Simulation summary

crystal  space group  system  method  result
FePt₂  Immm  -  PBEsol+SOC  density of states within about 0.2 eV of the Fermi level 0.881 states/eV per atom; largest spin moment on one atom 2.987 μB; largest orbital moment on one atom, in size 0.078 μB
MoS2  R-3m  -  DFT-LDA  density of states within about 0.2 eV of the Fermi level 0.455 states/eV per atom; mean Fermi velocity 3.618 10⁵ m/s
LaIrSb  P6₃/mmc  on the lattice of LaNiSb  optB88-vdW  density of states within about 0.2 eV of the Fermi level 0.970 states/eV per atom
SrAg₅  P6/mmm  +3% biaxial strain in the (11-20) plane, other dimensions held  GGA-PBEsol  density of states within about 0.2 eV of the Fermi level 0.401 states/eV per atom; energy relative to the unstrained cell 18.68 meV/atom; mean in-plane stress, positive in tension 4.484 GPa
SrPt₃Ag₂  P6/mmm  -  HSE  density of states within about 0.2 eV of the Fermi level 0.248 states/eV per atom
V₂PdN  P6₃/mmc  on the lattice of Ti2PdN  MS2  density of states within about 0.2 eV of the Fermi level 0.703 states/eV per atom
VSi₂  Fddd  -0.5% biaxial strain in the (100) plane  r2SCAN+rVV10  density of states within about 0.2 eV of the Fermi level 0.427 states/eV per atom; energy relative to the unstrained cell 0.879 meV/atom; mean in-plane stress, positive in tension -2.348 GPa
infinite-layer SrCuO₂  P4/mmm  +2.4% uniaxial strain along [110]  HISS  density of states within about 0.2 eV of the Fermi level 0.138 states/eV per atom
LiBaTlSb2  I-4m2  -  SOGGA11  density of states within about 0.2 eV of the Fermi level 0.238 states/eV per atom
IrRhZnGa  F-43m  +3% biaxial strain in the (110) plane  HSE  density of states within about 0.2 eV of the Fermi level 0.204 states/eV per atom; mean Fermi velocity 11.04 10⁵ m/s; energy relative to the unstrained cell 27.55 meV/atom; mean in-plane stress, positive in tension 10.10 GPa
InGa₃PSb₃  P3m1  -  PBEsol+D3(BJ)  density of states within about 0.2 eV of the Fermi level 0.079 states/eV per atom
L12 PtPd3  Pm-3m  -  GGA-PBEsol  density of states within about 0.2 eV of the Fermi level 1.922 states/eV per atom; mean Fermi velocity 2.820 10⁵ m/s